Computed values

Neutral Ag on the Ca site in cubic CaYAgIn (No. 216) (32-atom cell) was studied in r2SCAN+D3(BJ)-ATM, where its density of states within about 0.4 eV of the Fermi energy equals 0.490 states/eV per atom.
trigonal ZrNbCAs (No. 164) was studied in r2SCAN, where its volume per atom equals 15.3 Å³/atom.
Within HSE06, a B dopant on a Ge site (site 1 of 9) in orthorhombic Ge9Si5 (No. 44) (1 in 18) (remark: doubtful: it includes the strain energy of another functional's geometry) is found to have a substitution energy E_sub of 1.19 eV.
Neutral C on the S site in hexagonal Nb4SnC2S (No. 187) (32-atom cell) was studied in BEEF-vdW, where its density of states within about 0.4 eV of the Fermi energy equals 0.459 states/eV per atom.
InAlS2 (I4/mcm) was studied in SCAN+rVV10 (remark: doubtful: it includes the strain energy of another functional's geometry), where its E_f equals -1.05 eV atom⁻¹.
A (101)-oriented surface of tetragonal MnGaSi (No. 139) (8.7 Å film) was studied in LDA, where its work function Φ equals 4.03 eV.
A neutral Ir interstitial in IrAsTe (P21/c) (24-atom cell, from the pure elements) was studied in HSE06 (remark: doubtful: it includes the strain energy of another functional's geometry), where its defect formation energy equals 3.30 eV.
Within LDA, neutral Pd on the Se site (site 1 of 3) in monoclinic PdNb2Se6 (No. 12) (45-atom cell) is found to have a density of states within about 0.4 eV of the Fermi energy of 0.261 states/eV per atom.